WC gives a neutral Li interstitial in ordered In0.125Ga0.625Al0.25N (I-4m2, No. 119) (32-atom cell, chemical potentials of the pure elements) (remark: doubtful: it includes the strain energy of another functional's geometry) an E_form of 2.0 eV.

MACE-MPA-0 (machine-learned potential) gives a neutral W antisite on the Te site (next to 3 Nb) in NbWTe4 (P-6m2, No. 187) (24-atom cell, chemical potentials of the pure elements) (remark: doubtful: it includes the strain energy of another functional's geometry) an E_form of 5.0 eV.

DFT-LDA predicts that a neutral C antisite on the Si site (next to 1 C) in Si3CGe2 (P3m1, No. 156) (24-atom cell, chemical potentials of the pure elements) (remark: doubtful: it includes the strain energy of another functional's geometry) has an E_form of 1.6 eV.

RPBE gives a neutral Nb-site vacancy in ordered NaTa0.5Nb0.5O3 (R3, No. 146) (40-atom cell, chemical potentials of the pure elements) (remark: doubtful: it includes the strain energy of another functional's geometry) an E_form of 15.7 eV.

DFT (PBE) predicts that a neutral C interstitial in TiVC2 (R-3m) (28-atom cell, from the pure elements) has an E_form of 3.0 eV.

PBE+D3(BJ) predicts that a neutral C-site vacancy (6-fold site) in Ga4C3 (R-3m, No. 166) (28-atom cell, C-rich growth conditions) (remark: doubtful: it includes the strain energy of another functional's geometry) has an E_form of 0.1 eV.

DFT (PBE) gives a neutral Hf-on-W antisite in HfWO4 (P4/mmm) (24-atom cell, from the pure elements) (remark: doubtful: it includes the strain energy of another functional's geometry) an E_form of -6.1 eV.

DFT (PBE) gives a neutral Li interstitial in LaOI (P4/nmm) (24-atom cell, from the pure elements) (remark: doubtful: it includes the strain energy of another functional's geometry) an E_form of 1.1 eV.

DFT-LDA gives a neutral Si-site vacancy (next to 4 Si) in ordered Si0.5Ge0.5 (P3m1, No. 156) (32-atom cell, Ge-rich growth conditions) (remark: doubtful: it includes the strain energy of another functional's geometry) an E_form of 3.5 eV.

PET-MAD-S 1.6 (machine-learned potential) gives a neutral N-site vacancy in InGaNAs (R3m, No. 160) (28-atom cell, chemical potentials of the pure elements) an E_form of 1.4 eV.

PW91 gives a neutral Mn-site vacancy (site 2 of 2) in tetragonal spinel manganese(II,III) oxide (28-atom cell, O-rich growth conditions) (remark: doubtful: it includes the strain energy of another functional's geometry) an E_form of -1.6 eV.

DFT (PBEsol) gives a neutral Nb-site vacancy (site 1 of 2) in LaScNb2O8 (I-4, No. 82) (24-atom cell, chemical potentials of the pure elements) (remark: doubtful: it includes the strain energy of another functional's geometry) an E_form of 15.6 eV.

MACE-MPA-0 (machine-learned potential) predicts that a neutral W-site vacancy (next to 4 Ge and 6 Si) in WGeSi (Cmmm, No. 65) (36-atom cell, chemical potentials of the pure elements) has an E_form of 2.3 eV.

DFT (PBEsol) predicts that a neutral N vacancy (next to 6 Hf) in Hf3ZrC2N2 (Pmm2) (32-atom cell, from the pure elements) has an E_form of 3.8 eV.

RPBE gives a neutral Ga-site vacancy in zincblende gallium phosphide (32-atom cell, Ga-rich growth conditions) (remark: doubtful: it includes the strain energy of another functional's geometry) an E_form of 3.8 eV.

r2SCAN meta-GGA gives a neutral C interstitial in YLuB4C4 (P4/m) (40-atom cell, from the pure elements) an E_form of 3.1 eV.

PBE+D3(BJ) predicts that a neutral Te-site vacancy in ordered InTe0.25Se0.5S0.25 (R3m, No. 160) (32-atom cell, chemical potentials of the pure elements) has an E_form of 1.5 eV.

PET-MAD-S 1.6 (machine-learned potential) predicts that a neutral Al antisite on the Ga site in ordered Ga0.5Al0.5Sb (P3m1, No. 156) (36-atom cell, chemical potentials of the pure elements) has an E_form of -0.1 eV.

DFT (PBE) gives a neutral Co-on-Fe antisite (next to 2 Co and 10 Ni) in Fe3CoNi8 (Cmmm) (24-atom cell, from the pure elements) an E_form of 0.4 eV.

DFT-LDA predicts that a neutral S-site vacancy in zirconium silicon sulfide (P4/nmm, No. 129) (24-atom cell, chemical potentials of the pure elements) has an E_form of 3.9 eV.

DFT (PBEsol) gives a neutral Br self-interstitial in ordered CsGeBr1.5I1.5 (Cm, No. 8) (30-atom cell, chemical potentials of the pure elements) an E_form of 0.3 eV.

r2SCAN+D3(BJ)-ATM gives a neutral Li interstitial in In6Se5S (P1) (36-atom cell, from the pure elements) (remark: doubtful: it includes the strain energy of another functional's geometry) an E_form of -0.6 eV.

DFT (PBEsol) predicts that a neutral O-site vacancy (site 3 of 3) in tantalum pentoxide (Cmmm, No. 65) (28-atom cell, O-rich growth conditions) has an E_form of 6.5 eV.

DFT-LDA gives a neutral B vacancy in AlBNP (P3m1) (36-atom cell, from the pure elements) (remark: doubtful: it includes the strain energy of another functional's geometry) an E_form of 3.4 eV.

r2SCAN meta-GGA predicts that a neutral As antisite on the Al site (next to 2 As and 2 Sb) in ordered Ga0.2Al0.8As0.6Sb0.4 (Cm, No. 8) (30-atom cell, chemical potentials of the pure elements) has an E_form of 2.1 eV.

PET-MAD-S 1.6 (machine-learned potential) gives a neutral Zn vacancy (next to 3 S and 1 Se) in MgZnSSe (P3m1) (48-atom cell, from the pure elements) an E_form of 4.2 eV.

DFT-LDA predicts that a neutral H interstitial in ordered MoSe1.5Te0.5 (P3m1, No. 156) (24-atom cell, chemical potentials of the pure elements) (remark: doubtful: it includes the strain energy of another functional's geometry) has an E_form of 0.8 eV.

BLYP gives a neutral Zn antisite on the Mg site in MgZn2O3 (P63mc, No. 186) (48-atom cell, chemical potentials of the pure elements) (remark: doubtful: it includes the strain energy of another functional's geometry) an E_form of 2.5 eV.

DFT-LDA gives a neutral Ge self-interstitial in ordered Sn0.0625Ge0.0625Si0.875 (P-42m, No. 111) (32-atom cell, chemical potentials of the pure elements) (remark: doubtful: it includes the strain energy of another functional's geometry) an E_form of 2.9 eV.

RPBE gives a neutral Nb-site vacancy (site 2 of 2) in HfNb3O8 (R-3m, No. 166) (36-atom cell, chemical potentials of the pure elements) (remark: doubtful: it includes the strain energy of another functional's geometry) an E_form of -0.4 eV.

DFT (PBE) predicts that a neutral Se antisite on the Te site in Sc2SeTe2 (P-6m2, No. 187) (35-atom cell, chemical potentials of the pure elements) has an E_form of -0.5 eV.

MACE-MPA-0 (machine-learned potential) predicts that a neutral W-site vacancy in ordered W0.5Mo0.5 (Imma, No. 74) (36-atom cell, W-rich growth conditions) has an E_form of 3.1 eV.